Calculated properties

| Compound | Symmetry | Case | Functional | Remark | γ_surf [J/m²] |
|---|---|---|---|---|---|
| ZrFe2Ge2 (116) surface | I4/mmm, No. 139 | - | r2SCAN | - | 1.4 |
| Cs4HgP2 (10-11) surface | R-3m, No. 166 | - | r²SCAN+rVV10 | - | 0.2 |
| Co3Ga2Ge (100) surface | Cmmm, No. 65 | - | r2SCAN | - | 1.4 |
| ramsdellite MnO2 | Pnma | (210) surface | r²SCAN+U | may be polar | 1.0 |
| BiThPaO6 (015) surface | Imm2, No. 44 | - | r2SCAN | - | 0.9 |
| Hg2PoTe (010) surface | Cmmm, No. 65 | - | r²SCAN+rVV10 | - | 0.2 |
| LiLa4MoRe2O12 (1-12) surface | P-1, No. 2 | - | r2SCAN | - | 1.3 |
| La4Mn3AlSi4B12 (021) surface | C222, No. 21 | - | r2SCAN | - | 1.3 |
| La3Ni26 (10-12) surface | P-3m1, No. 164 | - | r2SCAN | - | 1.8 |
| Th4AuBi2As (102) surface | P4/mmm, No. 123 | - | r²SCAN+rVV10 | - | 1.0 |
| La2MgGeO6 (001) surface | Fdd2, No. 43 | - | r2SCAN | - | 1.4 |
| Hf4Ta2C3N2 (01-18) surface | R-3m, No. 166 | - | r2SCAN | - | 2.4 |
| Al2CO | Pna21 | (100) surface | r2SCAN | - | 1.9 |
| IrAlSi (101) surface | Pnma, No. 62 | - | r2SCAN | - | 1.0 |
| ZrFe4Si2 (110) surface | Pnnm, No. 58 | - | r2SCAN | - | 2.1 |
| tetragonal dimanganese boride (001) surface | I4/mcm, No. 140 | - | r2SCAN | - | 2.8 |
| VMn4H5 (121) surface | I4/m, No. 87 | - | r2SCAN | - | 1.3 |
| strontium dodecaaluminate (SrAl12O19) | P63/mmc, No. 194 | (10-10) face | r2SCAN | - | 2.0 |
| Cu3Pt2AlIr6S16 (101) surface | I-42m, No. 121 | - | r2SCAN | may be polar | 1.1 |
| Be4Ni3Al5O16 (001) surface | P1, No. 1 | - | r2SCAN | - | 2.0 |
| ThMnSi2 (010) surface | Cmcm, No. 63 | - | r2SCAN | - | 1.2 |
| lead diselenide (PbSe2) | Pa-3, No. 205 | (210) face | r²SCAN+rVV10 | - | 0.4 |
| Th5FePd14 (11-1) surface | C2/m, No. 12 | - | r2SCAN | - | 1.4 |
| Ni2Pd16B3 (001) surface | C2/m, No. 12 | - | r2SCAN | - | 1.4 |
| Rh6BeAl5 (100) surface | P4/mmm, No. 123 | - | r2SCAN | - | 2.2 |
| Ba3Sn4Ge2 (10-13) surface | P-3m1, No. 164 | - | r2SCAN | - | 0.6 |
| NaLi6La4V8O24 | Pmm2 | (100) surface | r2SCAN | - | 1.1 |
| beryllium silicon nitride (BeSiN2) | P3m1, No. 156 | (01-12) face | r2SCAN | - | 1.7 |
| Mn2FeO3 (110) surface | Ibam, No. 72 | - | r2SCAN | - | 0.8 |
| Cs15Bi(PO4)4Se4 (01-1) surface | P1, No. 1 | - | r2SCAN | may be polar | 0.2 |
| Mn3Ir2Al (111) surface | Fd-3m, No. 227 | - | r2SCAN | - | 1.6 |
| KTlBiF6 | Cmmm | (021) surface | r2SCAN | - | 0.2 |